the antipolar Pbca phase of ZrO2 with 6.25% cation-site Al and 3.12% anion-site H substitution (stress-free, one quasi-random Zr30Al2O62H2 cell) was studied in DFT-PBEsol (remark: not checked against measurements), where its E − E_Pca2_1 equals 5.7 meV per formula unit.
Within PBEsol on HSE06 geometries, a tungsten–silicon defect pair (W(Hf)–Si(Hf)) in HfZrO4 (Pc) (polar orthorhombic phase, Hf and Zr in alternate (001) planes, charge -1, spin 3/2, about C1 symmetry, nucleus: Hf with 7 O at 2.04 to 2.31 Å, 3.44 Å from the atom with the most spin) (remark: hardly checked against measurements for such a metal; the isotropic part lacks core polarization) is found to have an A_iso(¹⁷⁷Hf) of 6.29 MHz and a ¹⁷⁷Hf anisotropic hyperfine parameter b (A∥ = a + 2b) of 0.21 MHz.
Within r²SCAN+rVV10, gadolinium-doped HfO2 in the polar Pca2_1 phase, Gd on 6.25% of cation sites with compensating V_O on 1.56% of O sites ((001) film at -2% biaxial strain, one quasi-random Hf30Gd2O63 cell, uniform polarization reversal with the polar and spacer layers swapping roles) (remark: 4f levels left out) is found to have a transition-state volume per cation of 32.62 Å^3 and a calculated E_gap (at the transition state) of 4.16 eV.
Within BEEF-vdW on rev-vdW-DF2 geometries, an ordered monolayer of the thiol C11H22S (R-SH → RS* + ½ H2, R = undec-10-enyl) on clean Au(111) (5.49 molecules per nm², 2 per cell) (remark: this kind of calculation missed its lab check; without the metal adatoms that real thiolates bind; such changes were mostly too negative; without the herringbone reconstruction) is found to have a ΔWF upon coating of -0.91 eV.
Within ωB97M-V/SMD//B3LYP-D4, the second transition state in the aqueous cleavage of the Si-P bond of SiH2(OH)-PH2 (a cluster model of phosphorus-doped silicon) by HF with H3O⁺ (3 further explicit waters, etchant at 1 mol/L, its parts already together, associative path; at this point: H transfer) is found to have a Wiberg bond order between the central Si and the leaving P of 0.85, an IAO net charge q(Si) of the central atom of 1.10 e and an IAO charge q(P) of the leaving atom of 0.10 e.
the saddle point for O migration into the Ru(10-11) surface (the most weakly bound atom of an adsorbed layer of 10.6 O atoms/nm² (7 per cell), with the others left on the surface, between its most stable site on the surface and that up to 2.15 Å deep) was studied in rev-vdW-DF2, where its z(O) − z(top atoms of clean surface) equals -0.22 Å, its O–Ru NN distance equals 1.94 Å, its distance between O and its nearest O neighbour in the adsorbed layer equals 2.49 Å and its Bader effective charge of O equals -0.89 e.
Within DFT-PBEsol, one Ag adatom on the Rh(111) surface biaxially compressed by 3% (remark: the same calculation in r2SCAN+rVV10 missed its lab check on metal adatoms) is found to have an adatom adsorption energy, E_ads = E(slab+atom) − E(slab) − E(atom) of -2.725 eV.
Within PBEsol ΔSCF on r²SCAN+rVV10 geometries, a surface Ta atom (bonded to 5 N, and to N of the adsorbate; 0.7 Å below the adsorbate-free surface's top heavy atom) beside intact adsorbed trisilylamine on clean cubic TaN(100) in a distorted geometry (coverage 0.65 per nm²) (remark: its lab check passed, but had no case like this; the thin slab distorts; the surface is metastable, as it has a lower form; the slab is probably too thin, so it may be 0.4 eV off; its calibration, in a metal, may not carry over; at best metastable, as a reacted form is lower; a bond of the surface opens) is found to have a Ta 4f7/2 BE (vs. E_F, one-point calibration to experiment) of 23.62 eV.
An ordered monolayer of the thiol C6H5F9S (R-SH → RS* + H*, R = 1H,1H,2H,2H-perfluorohexyl, H* on a surface anion) on adsorbate-free monoclinic HfO2(001) surface (1.9 molecules per nm², 1 per cell) was studied in optB88-vdW on rev-vdW-DF2 geometries (remark: not checked against measurements; the surface may rebuild to a lower form; includes a rearrangement of the surface), where its average reaction energy per adsorbate (uncoated surface and gas as reference, negative = favourable) equals -2.50 eV.
An O atom (in CO2; bonded to C, and to Si of the surface) of reacted CO2 (inserted into a surface Si-Si bond) on Si(100)-(2×1), with one NH2 and one H on each dimer, and every NH2 on the same side of the row (coverage 0.85 per nm²) was studied in HSE06 ΔSCF on r²SCAN+rVV10 geometries (remark: not checked against measurements; other products may be lower), where its ΔBE(O 1s) vs. O bonded to C in CO2(g) equals -5.21 eV.
The etch step (*Ge)2(*GeH)Ge(OH) + HF(g) → (*Ge)2(*GeH)GeF + H2O(g) (HF replacing OH) on (100) face of germanium in the 2×1 reconstruction, with each dimer passivated by one OH and one H and OH confined to one side of the row (at the Ge that starts bonded to O at 1.80, Ge at 2.44, Ge at 2.45 and Ge at 2.52 Å, whose 1.80 Å bond breaks, 1.28 nm² cell) was studied in transition-state theory on HSE06-D3(BJ)//r²SCAN+rVV10 with a CCSD(T) cluster correction (remark: r2SCAN+rVV10 missed its lab check on barriers), where its log base 10 of the number of barrier crossings per second per open site from the gas at 250 °C and 1 Torr equals 0.6, its log base 10 of the number of barrier crossings per second per open site from the gas at 600 °C and 1 Torr equals 1.1, its log10 of the elementary-step rate constant in s⁻¹ from the adsorbed state at T = 25 °C equals -0.8, its log10 of the elementary-step rate constant in s⁻¹ from the adsorbed state at T = 250 °C equals 4.7 and its log10 of the elementary-step rate constant in s⁻¹ from the adsorbed state at T = 600 °C equals 7.6.
Within ωB97M-V/C-PCM//B3LYP-D4 with no outer waters, the aqueous redox couple [WOF3(OH)(H2O)]⁻/[WF3(OH)2(H2O)]⁻, written as [WOF3(OH)(H2O)]⁻ + H⁺ + e⁻ ⇌ [WF3(OH)2(H2O)]⁻ (remark: the same calculation in ωB97M-V/SMD missed its lab check; a species may have a lower form) is found to have an E° vs SHE of -1.09 V.